Computed values

(101)-oriented alpha-cristobalite SiO$_2$ with 4.9 Q3 Si-OH surface sites per nm², band of the O-H stretch of weakly hydrogen-bonded OH bonded to Si (the higher in wavenumber of 2 such; 2 modes per cell) at the reacting site before the step O-H* + GaMe3 → O-GaMe2* + CH4, 1.6 nm² surface cell | r2SCAN+rVV10 (remark: not checked against measurements) | I$_{IR}$ per cell (E ⊥ surface) 8.9 km/mol